Calculated properties

Crystal  System  Theory  Remark  Thermochemical threshold energy at 0 K [eV]
gas-phase dissociative electron attachment e⁻ + SiMe3(vinyl) → SiMe3⁻ + C2H3  -  ωB97M-V//ωB97X-D3(BJ)  not checked against measurements  3.44
gas-phase dissociative electron attachment e⁻ + GaBr3(NCMe) → GaBr3⁻ + MeCN  NCMe: acetonitrile  ωB97M-V//ωB97X-D3(BJ)  not checked against measurements  -1.21
gas-phase dissociative ionization e⁻ + SbMe → Sb + CH3⁺ + 2 e⁻  -  r2SCAN-D4//ωB97X-D3(BJ)  not checked against measurements  12.14
SiH<sub>3</sub>O⁻ formation from ZrCl<sub>3</sub>(OSiH<sub>3</sub>) by gas-phase DEA with loss of neutral ZrCl<sub>3</sub>  -  CCSD(T)//ωB97X-D3(BJ)  not checked against measurements  2.56
Br⁻ production by DEA to gas-phase RuOBr<sub>4</sub> with RuOBr<sub>3</sub> as the neutral fragment  -  PBE0-D3(BJ)//ωB97X-D3(BJ)  not checked against measurements  -2.14
gas-phase dissociative ionization e⁻ + AuMe2(PMe3) → AuMe2⁺ + PMe3 + 2 e⁻  -  PBE0-D3(BJ)//ωB97X-D3(BJ)  not checked against measurements  8.59
the gas-phase dissociative electron attachment e⁻ + RuOI2 → RuOI⁻ + I  -  B2GP-PLYP-D3(BJ)//ωB97X-D3(BJ)  not checked against measurements; a ground state's spin is unsure  0.38
gas-phase dissociative ionization e⁻ + WEtF5 → WEtF4⁺ + F + 2 e⁻  -  PBE0-D3(BJ)//ωB97X-D3(BJ)  not checked against measurements  12.33
gas-phase ion-pair formation e⁻ + SiCl(NMe2)2 → Si(NMe2)2⁺ + Cl⁻ + e⁻  -  r2SCAN-D4//ωB97X-D3(BJ)  not checked against measurements  6.83
Cl⁻ + Al(NH2)2⁺ ion-pair channel of gas-phase AlCl(NH2)2 under electron impact  -  r2SCAN-D4//ωB97X-D3(BJ)  not checked against measurements  8.35
the gas-phase dissociative ionization e⁻ + GaF2(OH) → GaF(OH) + F⁺ + 2 e⁻  -  PBE0-D3(BJ)//ωB97X-D3(BJ)  not checked against measurements  22.48
gas-phase dissociative electron attachment e⁻ + SnMe3(CF3) → SnMe2(CF3) + CH3⁻  -  r2SCAN-D4//ωB97X-D3(BJ)  not checked against measurements  2.83
gas-phase electron-impact dissociative ionization e + GeCl(NH<sub>2</sub>) → GeCl⁺ + NH<sub>2</sub> + 2e  -  PBE0-D3(BJ)//ωB97X-D3(BJ)  not checked against measurements  11.10
gas-phase dissociative ionization e⁻ + BMe2(AsH3) → BMe(AsH3) + CH3⁺ + 2 e⁻  -  r2SCAN-D4//ωB97X-D3(BJ)  not checked against measurements; a ground state's spin is unsure; the neutral has a lower form  13.95
the gas-phase dissociative electron attachment e⁻ + BiF5 → BiF4 + F⁻  -  CCSD(T)//ωB97X-D3(BJ)  not checked against measurements  -0.38
dissociative electron attachment to gas-phase C<sub>2</sub>F<sub>5</sub>Br yielding CF<sub>3</sub>CFBr⁻ + F  parent molecule: bromopentafluoroethane  B2GP-PLYP-D3(BJ)//ωB97X-D3(BJ)  not checked against measurements  2.72
dipolar dissociation (DD) channel e⁻ + SbCl<sub>3</sub>(OH<sub>2</sub>) → Cl⁻ + [SbCl<sub>2</sub>(OH<sub>2</sub>)]⁺ + e⁻ (gas phase)  -  PBE0-D3(BJ)//ωB97X-D3(BJ)  not checked against measurements  7.06
gas-phase dissociative ionization e⁻ + YH(vinyl)2 → Y(vinyl)2 + H⁺ + 2 e⁻  -  CCSD(T)//ωB97X-D3(BJ)  not checked against measurements  16.71
the gas-phase dissociative ionization e⁻ + C2H3F → CHF=CH⁺ (rearranged) + H + 2 e⁻  parent molecule: fluoroethylene  ωB97M-V//ωB97X-D3(BJ)  -  13.44
the gas-phase dissociative electron attachment e⁻ + CuCl(vtms) → CuCl⁻ + SiMe3(vinyl)  vtms: vinyltrimethylsilane  B2GP-PLYP-D3(BJ)//ωB97X-D3(BJ)  not checked against measurements  0.63
gas-phase dissociative electron attachment e⁻ + Pt(CO)2(CNMe) → Pt(CO)2⁻ + CNMe  CNMe: methyl isocyanide  B2GP-PLYP-D3(BJ)//ωB97X-D3(BJ)  not checked against measurements  0.38
gas-phase dissociative electron attachment e⁻ + TaF5(PMe3) → TaF4(PMe3) + F⁻  -  ωB97M-V//ωB97X-D3(BJ)  not checked against measurements  2.87
the gas-phase dissociative ionization e⁻ + AcOH → HOCO⁺ + CH3 + 2 e⁻  parent molecule: acetic acid  PBE0-D3(BJ)//ωB97X-D3(BJ)  -  12.08
gas-phase dissociative ionization e⁻ + RuEt(CO) → Ru(CO) + C2H5⁺ + 2 e⁻  -  B2GP-PLYP-D3(BJ)//ωB97X-D3(BJ)  not checked against measurements  10.60